Calculated properties

formula & case & theory & remark & energy difference from the polar Pca2_1 film, E − E_film(Pca2_1) [meV per formula unit] \\
\hline
antipolar orthorhombic (Pbca) ZrO2 with Ce on 6.25% of the cation sites & clamped to the polar phase's (111) plane at -2% biaxial strain, in its own lowest orientation, one quasi-random Zr30Ce2O64 cell & HSE06 on r²SCAN+rVV10 geometries & not checked against measurements & -5.6 \\
antipolar orthorhombic (Pbca) ZrO2 with Sc on 6.25% of the cation sites and compensating vacancies on 1.56% of the O sites & clamped to the polar phase's (111) plane at +3% biaxial strain, in its own lowest orientation, one quasi-random Zr30Sc2O63 cell & r2SCAN & not checked against measurements; the polar phase is strongly distorted & 12.4 \\
monoclinic ZrO2 (P21/c) & on a (111) polar-phase template at +3% epitaxial strain, each phase in its own minimum-energy orientation & LDA & not checked against measurements & -50.2 \\
Y-doped polar orthorhombic Hf0.5Zr0.5O2 (Pca2₁) with Y on 6.25% of cation sites and charge-compensating vacancies on 1.56% of O sites & epitaxially strained to the (001) plane of the polar phase at 0% biaxial strain, in its own lowest-energy orientation, single Hf15Zr15Y2O63 SQS & PBEsol & not checked against measurements & 0.0 \\
polar orthorhombic (Pca21) HfO2 with Si on 6.25% of the cation sites & epitaxially strained to the (111) plane of the polar phase at 0% biaxial strain, in its own lowest-energy orientation, single Hf30Si2O64 SQS & r²SCAN+rVV10 & not checked against measurements & 0.0 \\
monoclinic (P21/c) Hf0.5Zr0.5O2 with La on 6.25% of the cation sites and compensating vacancies on 1.56% of the O sites & clamped to the polar phase's (001) plane at 0% biaxial strain, in its own lowest orientation, one quasi-random Hf15Zr15La2O63 cell & r²SCAN+rVV10 & not checked against measurements & -8.3 \\
orthorhombic antipolar ZrO2 (space group No. 61, Pbca) containing strontium on 3.12% of its cation sites and charge-balancing oxygen vacancies on 1.56% of its O sites & epitaxially strained to the (001) plane of the polar phase at +2% biaxial strain, in its own lowest-energy orientation, single Zr31SrO63 SQS & LDA & not checked against measurements & -25.1 \\
P21/c ZrO2 with 3.12% of the cations replaced by Ba, charge-balanced by O vacancies at 1.56% site concentration & epitaxially strained to the (111) plane of the polar phase at +2% biaxial strain, in its own lowest-energy orientation, single Zr31BaO63 SQS & r2SCAN & not checked against measurements & -11.6 \\
Ti-doped antipolar orthorhombic Pbca ZrO2 with 6.25% of the cation sites occupied by Ti & epitaxially strained to the (111) plane of the polar phase at -3% biaxial strain, in its own lowest-energy orientation, single Zr30Ti2O64 SQS & r2SCAN & not checked against measurements & -21.5 \\
P21/c HfO2 with 6.25% of the cations replaced by Al, charge-balanced by O vacancies at 1.56% site concentration & epitaxially strained to the (001) plane of the polar phase at +2% biaxial strain, in its own lowest-energy orientation, single Hf30Al2O63 SQS & r²SCAN+rVV10 & not checked against measurements & -72.2 \\
antipolar orthorhombic (Pbca) Hf0.5Zr0.5O2 with Mg on 3.12% of the cation sites and compensating vacancies on 1.56% of the O sites & clamped to the polar phase's (111) plane at -3% biaxial strain, in its own lowest orientation, one quasi-random Zr16Hf15MgO63 cell & r2SCAN & not checked against measurements & -20.2 \\
tetragonal (P42/nmc) Hf0.5Zr0.5O2 with Ce on 6.25% of the cation sites & clamped to the polar phase's (111) plane at 0% biaxial strain, in its own lowest orientation, one quasi-random Hf15Zr15Ce2O64 cell & PBEsol & the same calculation in r2SCAN+rVV10 missed its lab check & 38.5 \\
Y-doped tetragonal (P42/nmc) ZrO2 with Y on 6.25% of cation sites and compensating vacancies on 1.56% of O sites & epitaxially strained to the (111) plane of the polar phase at -2% biaxial strain, in its own lowest-energy orientation, single Zr30Y2O63 SQS & PBEsol & the same calculation in r2SCAN+rVV10 missed its lab check & -17.8 \\
orthorhombic antipolar HfO2 (space group No. 61, Pbca) containing magnesium on 3.12% of its cation sites and charge-balancing oxygen vacancies on 1.56% of its O sites & epitaxially strained to the (111) plane of the polar phase at +1% biaxial strain, in its own lowest-energy orientation, single Hf31MgO63 SQS & HSE06 on r²SCAN+rVV10 geometries & not checked against measurements & -5.6 \\
HfO2 (T phase, P42/nmc symmetry) & on a (001) polar-phase template at -1% epitaxial strain, each phase in its own minimum-energy orientation & HSE06 on r²SCAN+rVV10 geometries & the same calculation in r2SCAN+rVV10 missed its lab check & 76.5 \\
P21/c Hf0.5Zr0.5O2 with 6.25% of the cations replaced by Sc, charge-balanced by O vacancies at 1.56% site concentration & epitaxially strained to the (111) plane of the polar phase at +2% biaxial strain, in its own lowest-energy orientation, single Hf15Zr15Sc2O63 SQS & HSE06 on r²SCAN+rVV10 geometries & not checked against measurements & -5.8 \\
Al-doped tetragonal (P42/nmc) ZrO2 with Al on 6.25% of cation sites and compensating vacancies on 1.56% of O sites & epitaxially strained to the (111) plane of the polar phase at 0% biaxial strain, in its own lowest-energy orientation, single Zr30Al2O63 SQS & PBEsol & the same calculation in r2SCAN+rVV10 missed its lab check & 2.6 \\
antipolar orthorhombic (Pbca) Hf0.5Zr0.5O2 & clamped to the polar phase's (001) plane at +3% biaxial strain, in its own lowest orientation, one quasi-random Hf16Zr16O64 cell & r²SCAN+rVV10 & not checked against measurements & -26.2 \\
polar orthorhombic (Pca21) ZrO2 with Si on 6.25% of the cation sites & epitaxially strained to the (001) plane of the polar phase at -3% biaxial strain, in its own lowest-energy orientation, single Zr30Si2O64 SQS & r²SCAN+rVV10 & not checked against measurements & -31.3 \\
antipolar orthorhombic (Pbca) ZrO2 with Mg on 3.12% of the cation sites and compensating vacancies on 1.56% of the O sites & clamped to the polar phase's (111) plane at +3% biaxial strain, in its own lowest orientation, one quasi-random Zr31MgO63 cell & r²SCAN+rVV10 & not checked against measurements; the polar phase is strongly distorted & 12.2 \\
nonpolar orthorhombic Pbcn polymorph of HfO2 at an Ti cation fraction of 6.25% & epitaxially strained to the (001) plane of the polar phase at -1% biaxial strain, in its own lowest-energy orientation, single Hf30Ti2O64 SQS & PBEsol & not checked against measurements & 37.4 \\
antipolar Pbca phase of ZrO2 with Y and Nb substituted on 6.25% and 6.25% of the cation sites, respectively & epitaxially strained to the (001) plane of the polar phase at -2% biaxial strain, in its own lowest-energy orientation, single Zr28Y2Nb2O64 SQS & PBEsol & not checked against measurements & -37.4 \\
P21/c HfO2 with 3.12% of the cations replaced by Sr, charge-balanced by O vacancies at 1.56% site concentration & epitaxially strained to the (111) plane of the polar phase at -2% biaxial strain, in its own lowest-energy orientation, single Hf31SrO63 SQS & LDA & not checked against measurements; the monoclinic phase is strongly distorted & 29.0 \\
Ba-doped tetragonal (P42/nmc) HfO2 with Ba on 3.12% of cation sites and compensating vacancies on 1.56% of O sites & epitaxially strained to the (001) plane of the polar phase at 0% biaxial strain, in its own lowest-energy orientation, single Hf31BaO63 SQS & HSE06 on r²SCAN+rVV10 geometries & the same calculation in r2SCAN+rVV10 missed its lab check; the tetragonal cell is distorted, and is tetragonal only on average & 68.8 \\
silicon-doped Hf0.5Zr0.5O2, monoclinic P21/c polymorph, 6.25% cation-site doping & epitaxially strained to the (001) plane of the polar phase at -3% biaxial strain, in its own lowest-energy orientation, single Hf15Zr15Si2O64 SQS & LDA & not checked against measurements; the monoclinic phase is strongly distorted & -28.6 \\
antipolar Pbca phase of HfO2 with uncompensated oxygen vacancies at 1.56% of the oxygen sites & lattice-matched to the (001) plane of the polar phase at -2% biaxial strain, in its own lowest-energy orientation, Hf32O63 supercell & LDA & not checked against measurements & -48.5 \\
orthorhombic antipolar ZrO2 (space group No. 61, Pbca) containing calcium on 3.12% of its cation sites and charge-balancing oxygen vacancies on 1.56% of its O sites & epitaxially strained to the (001) plane of the polar phase at 0% biaxial strain, in its own lowest-energy orientation, single Zr31CaO63 SQS & r2SCAN & not checked against measurements & -7.2 \\
polar orthorhombic (Pca21) Hf0.5Zr0.5O2 with Ge on 6.25% of the cation sites & epitaxially strained to the (111) plane of the polar phase at -1% biaxial strain, in its own lowest-energy orientation, single Hf15Zr15Ge2O64 SQS & LDA & not checked against measurements & 0.0 \\
titanium-doped Hf0.5Zr0.5O2, monoclinic P21/c polymorph, 6.25% cation-site doping & epitaxially strained to the (001) plane of the polar phase at -1% biaxial strain, in its own lowest-energy orientation, single Hf15Zr15Ti2O64 SQS & HSE06 on r²SCAN+rVV10 geometries & not checked against measurements & -57.4 \\
Gd-doped tetragonal (P42/nmc) Hf0.5Zr0.5O2 with Gd on 6.25% of cation sites and compensating vacancies on 1.56% of O sites & epitaxially strained to the (111) plane of the polar phase at -2% biaxial strain, in its own lowest-energy orientation, single Hf15Zr15Gd2O63 SQS & HSE06 on r²SCAN+rVV10 geometries & the same calculation in r2SCAN+rVV10 missed its lab check; the tetragonal cell is distorted, and is tetragonal only on average & -11.3 \\
germanium-doped ZrO2, monoclinic P21/c polymorph, 6.25% cation-site doping & epitaxially strained to the (111) plane of the polar phase at 0% biaxial strain, in its own lowest-energy orientation, single Zr30Ge2O64 SQS & PBEsol & not checked against measurements; the monoclinic phase is strongly distorted & 12.7 \\
P42/nmc-phase Hf0.5Zr0.5O2 with 1.56% O-site vacancies left uncompensated & epitaxially strained to the (001) plane of the polar phase at -2% biaxial strain, in its own lowest-energy orientation, single Hf16Zr16O63 SQS & PBEsol & the same calculation in r2SCAN+rVV10 missed its lab check & 39.5 \\